DFT results

| Crystal | Space group | System | Method | Remark | Result |
|---|---|---|---|---|---|
| TiSnGe4Si2O16 | Pmm2 | - | r2SCAN | - | density 5.642 g/cm³; mean distance to the nearest neighbour 1.840 Å; lattice constant a 6.218 Å; lattice constant b 6.302 Å; lattice constant c 5.778 Å; mean distance from Sn to its 6 nearest neighbours 2.005 Å |
| In2S2Te | C2 | - | PET-OMat-S (machine-learned potential) | - | highest zone-centre vibration of the computed cell 289.3 cm⁻¹ |
| Al5PAs3Sb(010) surface | Imm2 | 4.1 Å film | r2SCAN | doubtful: it includes the strain energy of another functional's geometry | surface energy 0.66 J/m2 |
| In2GaAl2P5 | R3m | (11-20) surface, 8.0 Å film | PBEsol | - | electron affinity 4.21 eV |
| HfZrSe2Te2 | P2/m | - | r2SCAN | doubtful: it includes the strain energy of another functional's geometry | energy of formation -1.28 eV/atom |
| Mg5S4Se | R3m | - | PBE+D3(BJ) | - | computed smallest direct gap 2.583 eV |
| Zn2SeTe | R3m | - | LDA | - | volume 24.6 Å³/atom |
| Al3In | R-3m | under -1.5% of biaxial strain in the (111) plane | LDA | - | density of states within about 0.4 eV of the Fermi level 0.444 states/eV per atom |
| gray tin (Sn) | - | - | rev-vdW-DF2 | doubtful | density of states within about 0.4 eV of the Fermi level 0.091 states/eV per atom |
| NiH | - | (001) film, about 11 Å thick, with Li for the outermost Ni | PBEsol | - | density of states within about 0.2 eV of the Fermi level 0.367 states/eV per atom |
| HfZrSiGeO8 | I-4m2 | - | HSE06 | - | computed band gap 6.41 eV |
| VMoCo2Si2(100) surface | Pmn2_1 | 3.5 Å film | PBEsol | - | computed band gap 0.00 eV |
| Bi3SbSe6 | - | neutral Se vacancy (site 3 of 6) in a sheet, 20-atom cell | PBEsol | - | electron affinity 4.79 eV |
| InGaZnO4(11-20) surface | R3m | 6.6 Å film | AM05 | - | electron affinity 4.50 eV |
| TaNb5N6 | P-62m | - | PBE | without LO-TO splitting | top optical phonon 593 cm-1 |
| GaAlS3(010) surface | Cc | 9.6 Å film | PBEsol | - | computed smallest direct gap 2.072 eV |